DFT results

We ran DFT (r2SCAN) on Mn4Si (C2/m) and found that its ρ_calc is 6.28 g cm⁻³, its cohesive energy per atom is 3.64 eV/atom and its N(EF) is 0.71 per eV per atom. When Co7PN (F-43m) is calculated with DFT (PBE), the ρ_calc is 8.19 g cm⁻³, the formation energy ΔEcp relative to the most competing phases is 193 meV atom⁻¹, the cohesive energy per atom is 4.88 eV/atom and the N(EF) is 1.12 per eV per atom. We ran DFT (PBEsol) on ordered PdIn0.5Ga0.5 (P6_3/mmc) and found that its ρ_calc is 9.80 g cm⁻³ and its N(EF) is 0.27 per eV per atom. We ran DFT (r2SCAN) on ReTeS (F-43m) and found that its ρ_calc is 8.83 g cm⁻³ and its cohesive energy per atom is 4.70 eV/atom.